Calculated properties

We ran r²SCAN on Hf4NbC5 (space group R-3m) and found that its bulk elastic modulus is 259 GPa.
We ran r²SCAN+rVV10 on TlInBr₃ (space group P2₁/c, No. 14) and found that its Vzz at the Tl nucleus is -7.24 ×10²¹ V/m², its EFG asymmetry (Tl) is 0.96, its Vzz at the In nucleus is -12.5 ×10²¹ V/m², its EFG asymmetry (In) is 0.30, its absolute value of the nuclear quadrupole coupling constant of indium is 233 MHz and its highest nuclear quadrupole resonance frequency of indium is 38.5 MHz.
We ran r²SCAN on Sc₂MgIn₅ (space group Pbam, No. 55) and found that its C_abs/V of a small sphere in water (400–700 nm) is 14 μm²/μm³ and its C_abs/V of a small sphere in water (700–1350 nm) is 3.1 μm²/μm³.
We ran r²SCAN+U+rVV10 on K₃NaCr₂Cl₉ (space group P3̄m1, No. 164) and found that its depth of the opposite-spin VBM below the overall VBM is 2.04 eV and its CBM offset between the two spin channels is 2.16 eV.